Calculated properties

EI fragmentation WF2(NH2) + e⁻ → [NH2]⁺ + WF2 + 2e⁻ (gas phase)
functional: ωB97M-V//ωB97X-D3(BJ)
remark: not checked against measurements; a ground state's spin is unsure
thermodynamic energy threshold E_thr at 0 K: 14.83 eV

the gas-phase ion-pair formation e⁻ + SiCl3(OCH2CF3) → SiCl2(OCH2CF3)⁺ (rearranged) + Cl⁻ + e⁻
functional: ωB97M-V//ωB97X-D3(BJ)
remark: not checked against measurements
thermodynamic energy threshold E_thr at 0 K: 7.81 eV

gas-phase dissociative electron attachment e⁻ + Si(NH2)(OMe) → Si(NH2)⁻ + OCH3
functional: r2SCAN-D4//ωB97X-D3(BJ)
remark: not checked against measurements; a ground state's spin is unsure
thermodynamic energy threshold E_thr at 0 K: 4.16 eV

gas-phase dissociative electron attachment e⁻ + SeH(NHMe) → SeH + NHMe⁻
functional: CCSD(T)//ωB97X-D3(BJ)
remark: not checked against measurements
thermodynamic energy threshold E_thr at 0 K: 1.76 eV

gas-phase dissociative ionization e⁻ + allyl → CH2=C=CH2⁺ + H + 2 e⁻, parent molecule: allyl radical
functional: PBE0-D3(BJ)//ωB97X-D3(BJ)
remark: not checked against measurements
thermodynamic energy threshold E_thr at 0 K: 11.88 eV

gas-phase dissociative ionization e⁻ + B(SiMe3)Cl2 → BCl2⁺ + SiMe3 + 2 e⁻
functional: ωB97M-V//ωB97X-D3(BJ)
remark: not checked against measurements
thermodynamic energy threshold E_thr at 0 K: 11.15 eV

gas-phase dissociative electron attachment e⁻ + Ti(NHMe)4 → Ti(NHMe)3⁻ + NHMe
functional: PBE0-D3(BJ)//ωB97X-D3(BJ)
remark: not checked against measurements; a ground state's spin is unsure
thermodynamic energy threshold E_thr at 0 K: 3.45 eV

gas-phase dissociative electron attachment e⁻ + AlMe(OH)2 → Al(OH)2 + CH3⁻
functional: CCSD(T)//ωB97X-D3(BJ)
remark: not checked against measurements
thermodynamic energy threshold E_thr at 0 K: 3.54 eV

the gas-phase dissociative ionization e⁻ + C2F5CN → CF2CF2CN + F⁺ + 2 e⁻, parent molecule: pentafluoropropionitrile
functional: r2SCAN-D4//ωB97X-D3(BJ)
thermodynamic energy threshold E_thr at 0 K: 22.69 eV

the gas-phase dissociative electron attachment e⁻ + CuCp(NH3) → Cu(NH3)⁻ + Cp
functional: r2SCAN-D4//ωB97X-D3(BJ)
remark: not checked against measurements
thermodynamic energy threshold E_thr at 0 K: 2.84 eV

gas-phase negative ion formation via e⁻ + SiHCl2 → SiCl2⁻ + H
functional: PBE0-D3(BJ)//ωB97X-D3(BJ)
remark: not checked against measurements
thermodynamic energy threshold E_thr at 0 K: 0.76 eV

gas-phase dissociative ionization e⁻ + MoMe(CO)3 → MoMe(CO)2 + CO⁺ + 2 e⁻
functional: ωB97M-V//ωB97X-D3(BJ)
remark: not checked against measurements
thermodynamic energy threshold E_thr at 0 K: 15.76 eV